Computed values

| formula | space group | system | functional | remark | result |
|---|---|---|---|---|---|
| SiO2(101) (α-cristobalite, 4.9 single silanols/nm²) | - | reaction O-H* + Ti(NEtMe)4 → O-Ti(NEtMe)3* + HNEtMe (first ligand exchange), 1.63 nm² cell | r2SCAN+rVV10 | - | vacuum-referenced highest occupied level of the unreacted slab -8.31 eV; slab LUMO energy relative to vacuum before the reaction step -1.60 eV; top of the slab's occupied states referenced to vacuum after the step once any gaseous product has left -5.14 eV; vacuum-referenced LUMO level of the slab after the step and desorption of any gaseous product -1.98 eV |
| B diffusion along the Σ7 (321)[-111] symmetric tilt grain boundary in bcc W | - | - | DFT-PBEsol | the same calculation in r2SCAN missed its lab check | energy of substitutional B relative to the lowest-energy B configuration there 1.81 eV; interstitial boron energy relative to the most stable boron state there 0.00 eV |
| gas-phase protolysis WH(NH2)Cp2 + NH3 → W(NH2)2Cp2 + H2 | - | - | PW6B95-D3(BJ)//ωB97X-D3(BJ) | the same calculation in ωB97M-V missed its lab check on transition metals' reaction enthalpies | ΔH of reaction at 298 K 42.7 kJ mol⁻¹ |
| Fe(110) with an adatom | - | reaction Fe(hfac)* + Hhfac(g) → Fe(hfac)2* + 0.5 H2(g) at the added Fe atom (originally bonded to 4 Fe), 1.44 nm² cell | rev-vdW-DF2//r2SCAN+rVV10 | not checked against measurements; crowded by its periodic images | reaction energy ΔE for taking up the ligand -3.05 eV |
| a-Al2O3 (7.2 OH/nm²) | - | band of the O-H stretch of OH bonded to Al (the lower in wavenumber of 2 such; one mode per cell) at the reacting site before the step O-H* + HfCl4 → O-HfCl3* + HCl, 1.1 nm² cell | r2SCAN+rVV10 | such values missed their lab check in r2SCAN+rVV10; one small patch, and a learned potential made the glass; other bonds also changed, which the equation doesn't show | harmonic frequency ω 3850 cm^-1; 0→1 transition wavenumber (Morse oscillator estimate) 3665 cm^-1; harmonic frequency with H replaced by D 2803 cm^-1 |
| bixbyite indium(III) oxide | Ia-3 | Mg-Ti pair (Mg_In–Ti_In), charge +1, spin 1/2, on the In site with 6 O at a mean 2.18 Å and the In site with 6 O at a mean 2.19 Å, about C1 symmetry, nucleus: In with 6 O at 2.10 to 2.48 Å, 4.6 Å from the atom with the most spin | DFT-HSE06 | a lower, rearranged state exists; the isotropic part lacks core polarization | smallest-magnitude principal value of the ¹¹⁵In hyperfine tensor -77.4 MHz; indium-115 hyperfine tensor eigenvalue with the second-largest absolute value -85.1 MHz; largest-magnitude principal component of the indium-115 hyperfine interaction -85.6 MHz |
| TaN (tantalum mononitride) | P-62m | interstitial Ga | optB86b-vdW on r2SCAN geometries | not checked against measurements; may not be converged with the cell's size; it pushes an atom of N off its site | Ga defect formation energy (reference: elemental bulk Ga) 7.66 eV |
| gas-phase reaction WCl5 + cyclo[OSiH2OSiH2OSiH2OSiH2] → W(OSiH2OSiH2OSiH2OSiH2Cl)Cl4 | - | second reactant: a molecular model of a siloxane ring of four Si; surface modeled: silica | PW6B95-D3(BJ)//ωB97X-D3(BJ) | not checked against measurements; the new group bends back onto the metal, which a surface may not allow; strong spin-orbit coupling is left out | ΔH of reaction at 298 K -69.5 kJ mol⁻¹ |
| cleavage of hydrogen from surface-bound CHNH, with CNH and H both staying adsorbed, on NiAl(100) terminated by aluminum | - | - | harmonic transition-state theory on optB88-vdW//rev-vdW-DF2 | the same calculation in rev-vdW-DF2 missed its lab check on barriers | log10 k_f(200 °C) in s⁻¹ -4.5; log10 k_f(300 °C) in s⁻¹ -1.3; log10 k_f(400 °C) in s⁻¹ 0.9; base-10 logarithm of the per-site reverse rate constant in s⁻¹ at 300 °C and unit coverages 1.9 |
| vacant Si site near the boundary between Si3N4 and a Si(001) substrate | - | 3.8 Å into the Si from interface 1, at a site bonded to 4 Si | DFT-HSE06 | one site in one model; the defect moves or rebonds away from this site; includes a wider rearrangement of the stack; the carrier is trapped on other atoms nearby; its rebonding leaves an atom further out short of a bond; not converged with the cell's size; this method missed its lab check | thermodynamic transition level ε(0/-1) relative to the Si valence band maximum 0.71 eV; separation of the Si conduction-band bottom from the 0/-1 charge-state transition level, E_CBM − ε 0.41 eV; 0/-1 trap level above the valence band edge of amorphous Si3N4 2.25 eV; separation between the amorphous Si3N4 conduction-band edge and the 0/-1 trap level, E_C − E_t 2.20 eV |
| (10-10)-oriented β-Si3N4 with surface concentrations of 4.5 × 10¹⁴ NH2/cm² and 4.5 × 10¹⁴ NH/cm² | - | surface N atom (bonded to 3 H and Si; donating 2 H bonds to N, donating an H bond to O; level with the adsorbate-free surface's top heavy atom) beside reacted acetylacetone (enol) (split into C5H7O2 (with no bond to the surface) and H (on N)), coverage 0.76 per nm² | r2SCAN on r2SCAN+rVV10 geometries | other products may be lower | Bader effective charge of nitrogen in the ground state -1.60 e; final-state Bader charge of N, including the core-hole charge -1.54 e |
| the reaction CH3OH* → CH3* + OH* on Ir(111) precovered with 7.8 CO per nm² | - | 1.03 nm² cell | r2SCAN+rVV10//rev-vdW-DF2 | not checked against measurements; the layer rearranges into a higher form than its reference, and a lower one may exist | reaction energy at infinite separation of the adsorbed species 0.30 eV |
| Ga-site-doped GaSb (F-43m) with 5.5×10²⁰ Y atoms per cm³ (3.12% of that sublattice) | - | periodic array of neutral dopants, at the undoped r2SCAN+rVV10 lattice, site symmetry 3m, no spin-orbit coupling | LAK on r2SCAN geometries | not checked against measurements; another form is close in energy, and other methods may prefer it | free-carrier-to-dopant ratio n_free/N_dop (carriers in host bands) 0.00 |
| HfO2 (polar orthorhombic, No. 29) doped with Ca and Ta on 3.12% and 6.25% of the cation sites respectively | - | stress-free, one quasi-random Hf29Ta2CaO64 cell | DFT-PBEsol | not checked against measurements | computed band gap (counting any defect levels) 3.69 eV |
| amorphous oxide of In and Ga in the atomic ratio 1:1 | - | O atom (neighbours In at 2.06 Å (which has 5 O), In at 2.06 Å (5 O), In at 2.11 Å (6 O); 2.77 Å from the defect) at an O vacancy (charge 0; the missing O was bonded to 3 In and 1 Ga; nearest metals Ga at 1.5 Å, In at 2.0 Å, In at 2.4 Å, In at 2.5 Å and Ga at 3.5 Å), 1 eV broadening, energy scale calibrated to ZnO's measured peak | LAK with a full core hole on r2SCAN geometries | not checked against measurements; a learned potential made the glass | oxygen K-edge photoabsorption cross section at peak 1 of 2 1.13 Mb; peak absorption cross section at the oxygen K edge (2nd peak out of 2) 0.54 Mb |
| the reaction Mo((CH3)3CN)2(N(CH3)2)* → Mo((CH3)3CN)2* + N(CH3)2* on Mo/Si-terminated tetragonal MoSi2(110) | - | - | rev-vdW-DF2 | this method puts whole depositions too far uphill | reaction energy at infinite separation of the adsorbed species -0.13 eV |